Formula & Symmetry & Case & Theory & Remark & Result \\
\hline
AlY$_{4}$Zn$_{3}$ & #47 & Hf at the Y position (next to 2 Al and 6 Zn), 1/16 substitution & HSE12s & - & density of states within about 0.4 eV of the Fermi energy 0.590 states/eV per atom \\
Sb$_{3}$ScSe$_{4}$Te$_{2}$ & #1 & neutral Sb vacancy defect (site 3 of 3), 30-atom supercell, elemental reference states & HSE06+D3(BJ) & doubtful: it includes the strain energy of another functional's geometry & formation energy 2.63 eV \\
Al$_{28}$As$_{12}$In$_{7}$S$_{2}$Sb$_{21}$ & #1 & middle pair & BEEF-vdW & doubtful: it includes the strain energy of another functional's geometry & binding energy E$_{b}$ of the defect pair (negative for attraction) 0.268 eV \\
AlVW & #156 & (11$\bar{2}$0) surface, 4.3 Å thick film & DFT-r2SCAN & - & work function φ 4.56 eV \\
B-type lutetium(III) oxide & - & neutral interstitial Lu, lutetium-rich, 30 atoms/cell & DFT-PBEsol & - & formation energy 5.74 eV \\
As$_{4}$SeTe$_{3}$Ti$_{2}$Zr$_{2}$ & #5 & - & DFT-PBEsol & - & heat of formation -0.89 eV/atom \\
MnRhTe & - & (110)-oriented film, roughly 11 angstroms thick, using the ordered phase's crystallographic axes & DFT-r2SCAN & - & work function φ 4.46 eV \\
HfMg$_{2}$O$_{10}$Ti$_{3}$ & #8 & - & SevenNet-0 (machine-learned potential) & - & volume per atom 12.2 Å³/atom \\